crystal; symmetry; theory; remark; net magnetization [μB per atom]
tetragonal SnRh4La2Sb3; P-4m2; r2SCAN; the magnetic order is undecided; 0.1
K6OTe2; Fm-3m; r²SCAN+rVV10; -; 0.0
C-type lanthanum oxide; -; HSE06; -; 0.0
orthorhombic AgNi2La2; Immm; r²SCAN+rVV10; -; 0.0
monoclinic GeSeS; P2_1/c; r2SCAN; -; 0.0
cubic PdMoZr2; Fm-3m; r²SCAN+rVV10; -; 0.0
tetragonal Ta4GeB; P4/mcc; r2SCAN; -; 0.0
monoclinic Pb3SrK8Cl16; C2/m; r²SCAN+rVV10; -; 0.0
monoclinic Ta5ScC5; Cm; r2SCAN; -; 0.0
defect chalcopyrite magnesium gallium selenide; -; r²SCAN+rVV10; -; 0.0
orthorhombic SnHfO4; Cmmm; HSE06; -; 0.0
Pb7ZnTi12O32; Cm; HSE06+D3; -; 0.0
tetragonal MgAl2O4 (magnesium aluminate); P4_122; r2SCAN; -; 0.0
triclinic VIr2Ti6Sr7O24; P1; HSE06; the magnetic order is undecided; 0.0
Ag16Cu8IrP7Se32; P1; r2SCAN; -; 0.0
CuHg2BSe4; I-4; HSE06; -; 0.0